Computed values

LDA on r²SCAN+rVV10 geometries run on free-standing (1̄01) slab of monoclinic (P21/c) ZrO₂ with 8 cation layers, under +3% biaxial strain, clean surfaces (remark: not checked against measurements) finished: surface energy γ (mean of both faces, relative to the equally strained crystal) = 1.32 J m-2, energy above the unstrained bulk P21/c phase = 504.6 meV per cation, relative energy of the identically strained bulk counterpart (unstrained monoclinic P21/c bulk taken as zero) = 116.8 meV per cation, absolute vacuum-level difference between the two surfaces = 0.00 eV
LDA on r²SCAN+rVV10 geometries run on free-standing (100) slab of polar orthorhombic (Pca21) HfO₂ with 6 cation layers, polar axis [001], H₂O-covered surfaces (3 H₂O/25 Å² each) (remark: the same calculation in r2SCAN+rVV10 missed its lab check) finished: surface energy γ (mean of both faces, relative to the crystal and free H2O at 0 K) = -1.10 J m-2, binding energy per adsorbed H₂O relative to the pristine film (negative for favorable binding) = -1.582 eV